Relaxed structures from a DFT study of Si on Ga's site in InGaAs2 (P-4m2); In and Ga in alternate (001) planes (the real alloy is mostly random)

They can include metastable forms, forms that only their symmetry keeps from distorting, and reference structures, such as a clean host or a free molecule. Many lattices were held, and may come from another functional. Learned potentials proposed many of the starting structures, and made any amorphous part.

A supercell with the defect (32 As, 15 Ga, 16 In and 1 Si atoms, charge +1), relaxed in r2SCAN:
64
Lattice="8.306 -8.306 0 8.306 8.306 0 0 0 11.8449" pbc="T T T"
In 8.307 0.016 -0.001
In 12.458 0.016 -0.001
As 8.373 -6.224 1.625
As 4.159 -2.073 1.593
As 8.301 -2.065 1.598
As 12.464 -2.065 1.598
As 4.086 2.082 1.625
As 8.287 2.083 1.601
As 12.478 2.083 1.602
As 8.299 6.233 1.593
Ga 10.382 -2.092 2.93
Ga 10.382 6.225 2.926
Ga 6.24 -6.241 2.994
Ga 6.228 -2.087 2.96
Si 2.077 2.064 2.958
Ga 6.22 2.065 2.994
Ga 10.383 2.066 2.958
Ga 6.231 6.218 2.96
As 6.229 -4.158 4.324
As 10.382 -4.233 4.289
As 6.231 -0.018 4.325
As 10.382 -0.026 4.324
As 14.534 -0.018 4.326
As 2.076 0.055 4.291
As 6.23 4.148 4.325
As 10.383 4.161 4.32
In 8.29 -8.271 5.928
In 8.292 -4.157 5.928
In 4.15 -4.144 5.924
In 4.169 0.034 5.928
In 8.308 0.017 5.926
In 12.456 0.017 5.926
In 4.167 4.149 5.928
In 8.309 4.162 5.924
As 8.305 -6.217 7.533
As 4.148 -2.064 7.507
As 8.312 -2.069 7.512
As 12.454 -2.068 7.512
As 4.155 2.088 7.532
As 8.307 2.088 7.523
As 12.459 2.088 7.523
As 8.311 6.243 7.507
Ga 6.227 -2.092 8.882
Ga 10.383 -2.08 8.879
Ga 2.077 2.063 8.884
Ga 6.235 2.066 8.889
Ga 10.383 2.064 8.883
Ga 14.531 2.066 8.889
Ga 6.232 6.215 8.882
Ga 10.383 6.208 8.873
As 10.383 -4.163 10.232
As 2.077 -0.018 10.231
As 10.383 -0.01 10.246
As 10.383 4.139 10.244
As 6.236 -4.171 10.257
As 6.226 -0.008 10.253
As 14.539 -0.007 10.253
As 6.224 4.135 10.256
In 4.151 -4.149 11.843
In 8.329 -4.123 11.841
In 12.437 -4.123 11.842
In 0.018 -0.006 11.837
In 4.136 -0.007 11.836
In 8.308 4.157 11.842

A supercell with the defect (32 As, 15 Ga, 16 In and 1 Si atoms, charge +1), relaxed in HSE06:
64
Lattice="8.306 -8.306 0 8.306 8.306 0 0 0 11.8449" pbc="T T T"
As 8.376 -6.225 1.625
As 4.16 -2.072 1.588
As 8.301 -2.064 1.594
As 12.465 -2.064 1.594
As 4.083 2.082 1.625
As 8.286 2.082 1.599
As 12.479 2.082 1.598
As 8.299 6.233 1.588
Ga 10.383 -2.094 2.929
Ga 10.383 6.227 2.923
Ga 6.24 -6.241 2.996
Ga 6.228 -2.087 2.961
Si 2.076 2.064 2.957
Ga 6.219 2.065 2.996
Ga 10.383 2.066 2.958
Ga 6.231 6.22 2.96
As 6.228 -4.157 4.329
As 10.383 -4.236 4.291
As 6.232 -0.017 4.332
As 10.383 -0.027 4.327
As 14.534 -0.017 4.331
As 2.077 0.059 4.291
As 6.231 4.149 4.329
As 10.383 4.163 4.322
In 8.291 -8.271 5.927
In 8.292 -4.16 5.926
In 4.148 -4.144 5.923
In 4.168 0.033 5.927
In 8.311 0.014 5.927
In 12.455 0.014 5.927
In 4.168 4.145 5.926
In 8.311 4.162 5.923
As 8.305 -6.218 7.528
As 4.147 -2.063 7.503
As 8.312 -2.071 7.509
As 12.453 -2.072 7.508
As 4.155 2.088 7.528
As 8.307 2.087 7.518
As 12.458 2.087 7.518
As 8.312 6.243 7.503
Ga 6.227 -2.091 8.882
Ga 10.383 -2.081 8.879
Ga 2.077 2.064 8.884
Ga 6.235 2.066 8.888
Ga 10.383 2.066 8.883
Ga 14.53 2.067 8.888
Ga 6.232 6.215 8.882
Ga 10.382 6.21 8.875
As 10.383 -4.162 10.237
As 2.076 -0.015 10.236
As 10.382 -0.009 10.249
As 10.383 4.14 10.249
As 6.237 -4.17 10.261
As 6.225 -0.006 10.257
As 14.539 -0.007 10.257
As 6.224 4.136 10.261
In 4.152 -4.151 11.843
In 8.33 -4.124 11.843
In 12.436 -4.124 11.842
In 0.018 -0.007 11.837
In 4.134 -0.006 11.837
In 8.308 0.015 11.842
In 12.457 0.015 11.842
In 8.307 4.154 11.843

A supercell with the defect (32 As, 15 Ga, 16 In and 1 Si atoms, charge +1), relaxed in PBEsol:
64
Lattice="8.306 -8.306 0 8.306 8.306 0 0 0 11.8449" pbc="T T T"
As 8.366 -6.222 1.621
As 4.16 -2.071 1.591
As 8.301 -2.06 1.598
As 12.465 -2.06 1.598
As 4.093 2.085 1.621
As 8.287 2.085 1.603
As 12.478 2.085 1.602
As 8.299 6.235 1.591
Ga 10.383 -2.096 2.93
Ga 10.383 6.221 2.923
Ga 6.228 -2.09 2.96
Si 2.077 2.06 2.955
Ga 6.22 2.062 2.995
Ga 10.383 2.063 2.958
Ga 14.545 2.062 2.995
Ga 6.231 6.216 2.96
As 6.228 -4.16 4.326
As 10.383 -4.232 4.292
As 2.077 0.046 4.294
As 6.233 -0.021 4.328
As 10.383 -0.028 4.324
As 14.533 -0.021 4.328
As 6.231 4.147 4.326
As 10.383 4.158 4.32
In 8.29 -8.267 5.927
In 8.292 -4.154 5.927
In 4.149 -4.141 5.923
In 4.169 0.038 5.927
In 8.31 0.019 5.927
In 12.455 0.019 5.927
In 4.167 4.151 5.927
In 8.31 4.165 5.923
As 8.305 -6.213 7.533
As 4.148 -2.06 7.506
As 8.311 -2.066 7.513
As 12.454 -2.066 7.513
As 4.155 2.092 7.533
As 8.307 2.091 7.522
As 12.458 2.091 7.522
As 8.311 6.246 7.506
Ga 6.226 -2.095 8.882
Ga 10.383 -2.083 8.879
Ga 2.077 2.06 8.884
Ga 6.235 2.063 8.888
Ga 10.383 2.063 8.882
Ga 14.53 2.063 8.888
Ga 6.233 6.211 8.881
Ga 10.382 6.205 8.873
As 10.383 -4.165 10.232
As 2.076 -0.02 10.231
As 10.383 -0.011 10.246
As 10.383 4.137 10.245
As 6.236 -4.173 10.258
As 6.227 -0.01 10.253
As 14.538 -0.011 10.252
As 6.224 4.132 10.257
In 4.152 -4.149 11.842
In 8.33 -4.119 11.843
In 12.437 -4.119 11.842
In 0.017 -0.005 11.835
In 4.136 -0.004 11.836
In 8.308 0.019 11.843
In 12.457 0.019 11.843
In 8.308 4.156 11.842

A supercell with the defect (32 As, 15 Ga, 16 In and 1 Si atoms, charge +1), relaxed in RPBE:
64
Lattice="8.306 -8.306 0 8.306 8.306 0 0 0 11.8449" pbc="T T T"
In 8.331 -4.12 0
In 12.436 -4.12 -0.001
As 8.375 -6.221 1.627
As 4.161 -2.07 1.592
As 8.3 -2.06 1.599
As 12.465 -2.06 1.599
As 4.084 2.085 1.627
As 8.285 2.085 1.605
As 12.48 2.085 1.604
As 8.298 6.236 1.592
Ga 10.383 -2.1 2.931
Ga 10.383 6.225 2.923
Ga 6.244 -6.245 2.995
Ga 6.228 -2.091 2.96
Si 2.076 2.059 2.955
Ga 6.215 2.061 2.995
Ga 10.383 2.062 2.958
Ga 6.231 6.215 2.96
As 6.229 -4.16 4.324
As 10.383 -4.241 4.285
As 6.232 -0.022 4.327
As 10.383 -0.031 4.322
As 14.534 -0.022 4.326
As 2.077 0.054 4.287
As 6.23 4.146 4.324
As 10.383 4.159 4.317
In 8.293 -8.265 5.926
In 8.295 -4.153 5.926
In 4.149 -4.14 5.922
In 4.167 0.039 5.926
In 8.31 0.021 5.927
In 12.455 0.021 5.927
In 4.165 4.152 5.925
In 8.311 4.166 5.922
As 8.305 -6.213 7.533
As 4.147 -2.059 7.506
As 8.312 -2.066 7.513
As 12.453 -2.066 7.512
As 4.155 2.092 7.533
As 8.307 2.092 7.522
As 12.459 2.092 7.522
As 8.312 6.247 7.505
Ga 6.226 -2.096 8.882
Ga 10.383 -2.084 8.879
Ga 2.077 2.059 8.884
Ga 6.235 2.062 8.889
Ga 10.383 2.062 8.883
Ga 14.53 2.062 8.889
Ga 6.233 6.21 8.881
Ga 10.382 6.204 8.873
As 10.383 -4.166 10.231
As 2.076 -0.021 10.23
As 10.382 -0.013 10.245
As 10.383 4.136 10.244
As 6.237 -4.175 10.258
As 6.226 -0.012 10.252
As 14.539 -0.012 10.252
As 6.223 4.131 10.257
In 4.152 -4.148 11.843
In 0.017 -0.001 11.837
In 4.135 -0.001 11.837
In 8.308 0.021 11.843
In 12.457 0.021 11.843
In 8.308 4.157 11.843
